DFT results

GaBiO2S (P4mm), electrons | HSE06 + spin-orbit coupling | Seebeck coefficient at 900 K (doping 1e+18 per cm³): -509 μV/K | Seebeck coefficient at 900 K (doping 1e+19 per cm³): -314 μV/K | Seebeck coefficient at 900 K (doping 1e+20 per cm³): -147 μV/K
potassium hexachlorotellurate (K2TeCl6) (P21/c), holes | HSE06 + spin-orbit coupling | Seebeck coefficient at 900 K (doping 1e+18 per cm³): 766 μV/K | Seebeck coefficient at 900 K (doping 1e+19 per cm³): 568 μV/K | Seebeck coefficient at 900 K (doping 1e+20 per cm³): 369 μV/K | Seebeck coefficient at 900 K (doping 1e+21 per cm³): 168 μV/K
AuScSi (P-6m2), electrons | HSE06 + spin-orbit coupling | Seebeck coefficient at 900 K (doping 1e+18 per cm³): 5 μV/K | Seebeck coefficient at 900 K (doping 1e+19 per cm³): 4 μV/K | Seebeck coefficient at 900 K (doping 1e+20 per cm³): 0 μV/K | Seebeck coefficient at 900 K (doping 1e+21 per cm³): -31 μV/K
Mg2AlSbO6 (R3), holes | HSE06 + spin-orbit coupling | Seebeck coefficient at 900 K (doping 1e+18 per cm³): 883 μV/K | Seebeck coefficient at 900 K (doping 1e+19 per cm³): 684 μV/K | Seebeck coefficient at 900 K (doping 1e+20 per cm³): 486 μV/K | Seebeck coefficient at 900 K (doping 1e+21 per cm³): 291 μV/K
WAlYO6 (P-31c), electrons | r2SCAN + spin-orbit coupling | Seebeck coefficient at 900 K (doping 1e+18 per cm³): -724 μV/K | Seebeck coefficient at 900 K (doping 1e+19 per cm³): -526 μV/K | Seebeck coefficient at 900 K (doping 1e+20 per cm³): -331 μV/K | Seebeck coefficient at 900 K (doping 1e+21 per cm³): -156 μV/K
SnAgEr (P63mc), electrons | r2SCAN + spin-orbit coupling (remark: The undoped crystal's own electrons and holes change the coefficient by 10 μV/K or more up to 10²¹ per cm³ at 300 K, up to 10²¹ at 600 K and up to 10²¹ at 900 K, and the second set's often at heavier doping and lower temperature too. Those values hang on the overlap, and on giving electrons and holes the same relaxation time. r2SCAN can close a real gap. In the DFT code and without spin-orbit coupling, HSE06 gives these bands no gap) | Seebeck coefficient at 900 K (doping 1e+18 per cm³): -31 μV/K | Seebeck coefficient at 900 K (doping 1e+19 per cm³): -31 μV/K | Seebeck coefficient at 900 K (doping 1e+20 per cm³): -33 μV/K | Seebeck coefficient at 900 K (doping 1e+21 per cm³): -36 μV/K
YAuO3 (Pbcm), electrons | HSE06 + spin-orbit coupling | Seebeck coefficient at 900 K (doping 1e+18 per cm³): -824 μV/K | Seebeck coefficient at 900 K (doping 1e+19 per cm³): -625 μV/K | Seebeck coefficient at 900 K (doping 1e+20 per cm³): -427 μV/K | Seebeck coefficient at 900 K (doping 1e+21 per cm³): -229 μV/K
alpha-gold monoselenide (C2/m), holes | HSE06 + spin-orbit coupling | Seebeck coefficient at 900 K (doping 1e+18 per cm³): -25 μV/K | Seebeck coefficient at 900 K (doping 1e+19 per cm³): -25 μV/K | Seebeck coefficient at 900 K (doping 1e+20 per cm³): -15 μV/K | Seebeck coefficient at 900 K (doping 1e+21 per cm³): 42 μV/K